DFT results

With PBEsol, we obtain for P on the C site (P_C) in V4AgGaC2 (P-6m2, #187) (1 out of 8) a density of states within about 0.4 eV of the Fermi energy of 0.646 states/eV per atom.
With rev-vdW-DF2, we obtain for TlInZrBr6 (R3, #146) a cell volume per atom of 32.2 Å^3/atom.
With r²SCAN, we obtain for InB2NSb2 (Cm, #8) (remark: doubtful: the average over energy may be far from the value at the Fermi level itself, and can even change the other way) a density of states within about 0.4 eV of the Fermi energy of 0.083 states/eV per atom.
With TASK, we obtain for the (101) surface of Nb2Si (I4/mcm, #140) (film 9.8 angstroms in thickness) a WF of 3.29 eV.
With r²SCAN, we obtain for Eu on the Ca site (Eu_Ca) (next to 5 Ca, 8 Mg and 1 Sc) in Ca3Mg4Sc (P4/mmm, #123) (1 out of 12) (remark: doubtful: it includes the strain energy of another functional's geometry) an energy of substitution of -0.08 eV.
With SOGGA, we obtain for the (001) surface of NbWMo2C2 (P21, #4) (film 12.1 angstroms in thickness) a WF of 3.90 eV.
Calculations on the (010) surface of ordered Hg0.5Zn0.5S0.25Te0.75 (Cm, #8) (film 8.7 angstroms in thickness) with r²SCAN yield an ionization potential (IP) of 5.54 eV.
Calculations on Zn on the Ag site (Zn_Ag) in silver tetracyanoborate (P-43m, #215) (14.3% Zn doping) with PBEsol yield a calculated max. energy gap near EF of 3.739 eV and a calculated electronic gap between occupied and empty levels of 0.000 eV.
With optB86b-vdW, we obtain for the (110) surface of TiVMoCo (P4mm, #99) (film 6.4 angstroms in thickness) (remark: doubtful: it includes the strain energy of another functional's geometry) a specific surface energy of 2.65 J/m^2.
Calculations on ordered In0.6Al0.4P0.8Sb0.2 (R3m, #160) with PBEsol yield an enthalpy of formation of -0.23 eV atom⁻¹.
With PBEsol, we obtain for Sr on the Sc site (Sr_Sc) in Sc4C3 (I-43d, #220) (1 out of 16) an energy of substitution of 3.49 eV.
With SOGGA, we obtain for Cu on the Pd site (Cu_Pd) (site 1 of 3) in Ca6Pd5 (C2/m, #12) (1 out of 15) an energy of substitution of 1.23 eV.
With rev-vdW-DF2, we obtain for Sn5SiGe6 (P1, #1) a density of states within about 0.4 eV of the Fermi energy of 0.108 states/eV per atom.
With SCAN+rVV10, we obtain for Cs2NbClI5 (I4mm, #107) a density of states within about 0.4 eV of the Fermi energy of 0.774 states/eV per atom.
Calculations on the (10-11) surface of Ti2Pt3Zn2 (R-3m, #166) (film 11.2 angstroms in thickness) with r²SCAN yield a mean nearest-neighbor separation of 2.502 Å, a z_max − z_min of the slab's atomic positions of 10.04 Å and a minimum distance between any two atoms of 2.394 Å.
Calculations on HfZrCoSi2 (C2/m, #12) with r²SCAN yield a minimum distance between any two atoms of 2.248 Å.
With PBEsol, we obtain for YPtPdIn (F-43m, #216) a frequency of the lowest Γ-point optical mode (negative values denote imaginary frequencies) of 71.63 cm^-1.
Calculations on Br substituting for Te (next to 3 Mo) in WMo3S2Te6 (Imm2) (1 in 12) with r2SCAN+rVV10 yield a lattice parameter a of 3.454 Å, a lattice parameter b of 27.94 Å, a c-axis lattice parameter of 5.942 Å, a mean distance between the dopant and its 3 nearest neighbours of 2.678 Å and a lattice volume change on a per-atom basis of -0.552 %.
With r²SCAN, we obtain for the (110) surface of CrMn2Al (P4/mmm, #123) (film 4.0 angstroms in thickness) (remark: doubtful) a WF of 4.73 eV.
With HSE06, we obtain for Ra2CaSeO6 (Fm-3m, #225) (remark: doubtful: it includes the strain energy of another functional's geometry) an enthalpy of formation of -2.14 eV atom⁻¹.
With optB88-vdW, we obtain for Ag on the Au site (Ag_Au) (7-fold site) in Au4Sn2Sb (P21/m, #11) (1 out of 16) a density of states within about 0.4 eV of the Fermi energy of 0.422 states/eV per atom.
With optB88-vdW, we obtain for the (100) surface of SrCo2Ga2 (P4/nmm, #129) (film 10.4 angstroms in thickness) a density of states within about 0.2 eV of the Fermi energy of 0.744 states/eV per atom, an electron spin polarization in an energy window around EF of -30.00 % and a highest spin magnetic moment among all atomic sites of 1.023 μ_B.
Calculations on Ga on the Pt site (Ga_Pt) in Pt2B (P63/mmc, #194) (1 out of 16) with HSE06 yield a density of states within about 0.4 eV of the Fermi energy of 0.311 states/eV per atom.
Calculations on ZrSSe (P3m1, #156) with HSE06+D3(BJ) yield a calculated max. energy gap near EF of 0.814 eV and a calculated electronic gap between occupied and empty levels of 0.814 eV. When ZrSSe (P-3m1) is measured, the band gap is 1.46 eV (single crystal, n-type, approximate).
Calculations on the (100) surface of Sr3Au2In7 (C2/m) (15.0 Å film) with r²SCAN yield a specific surface energy of 0.61 J/m^2.
With HSE06, we obtain for the (11-20) surface of BeCd4SSe4 (R3m) (6.2 Å film) an electron affinity of 3.72 eV.
With r2SCANh, we obtain for Li2TlI3 (P-4m2) a calculated max. energy gap near EF of 3.839 eV and a calculated electronic gap between occupied and empty levels of 3.839 eV.
Calculations on a neutral Cd vacancy defect (Vac_Cd) (site 1 of 4) in Cd2ZnSSe2 (Pm, #6) (48-atom host supercell) with r2SCAN+D3(BJ)-ATM (remark: doubtful: the moment doesn't fit the electron count, so bands are partly filled on this k-mesh) yield a cell spin magnetic moment of 1.455 μ_B and a highest spin magnetic moment among all atomic sites of 0.221 μ_B.
Calculations on Cl substituting for O (4-fold site) in Mg2BiVO6 (Cmcm) (1 in 24) with DSH yield a calculated max. energy gap near EF of 2.751 eV, a calculated electronic gap between occupied and empty levels of 0.193 eV, a cell spin magnetic moment of 1 μ_B and a highest spin magnetic moment among all atomic sites of 0.483 μ_B.
With PBEsol, we obtain for Mn2Co3Si (Cmmm) a frequency of the lowest Γ-point optical mode (negative values denote imaginary frequencies) of 137.5 cm^-1.
With HSE06, we obtain for Ti2CGe (R-3m) a density of states within about 0.4 eV of the Fermi energy of 0.418 states/eV per atom.
With HSE06, we obtain for a neutral Se-on-Sn antisite (Se_Sn) in ordered Sn0.5Ge0.5Se2 (Pc, #7) (36-atom host supercell) a calculated max. energy gap near EF of 1.829 eV and a calculated electronic gap between occupied and empty levels of 1.829 eV.